Calculated properties

## LiScZnP2 [P3m1]
r2SCAN meta-GGA results
ΔE$_f$: -1.02 eV atom⁻¹

## cubic Na3SbSe4 [I-43m]
HSEsol results
ΔE$_f$: -0.83 eV atom⁻¹

## NaCrH4 [P21]
r2SCAN meta-GGA results
ΔE$_f$: -0.11 eV atom⁻¹

## Rb2NaYH6 [Fm-3m]
DFT (PBE) results
ΔE$_f$: -0.26 eV atom⁻¹

## lithium silicofluoride [#149]
PBE0 results
ΔE$_f$: -3.26 eV atom⁻¹
measured: Li2SiF6 (P321): formation enthalpy = -2880 kJ/mol, or -3.317 eV/atom (298.15 K)

## SrHgSn [#186]
DFT (PBE) results
ΔE$_f$: -0.56 eV atom⁻¹

## LuNi$_4$B [#191]
DFT (PBE) results
ΔE$_f$: -0.49 eV atom⁻¹

## γ′-TiCo$_3$
DFT (PBE) results
ΔE$_f$: -0.26 eV atom⁻¹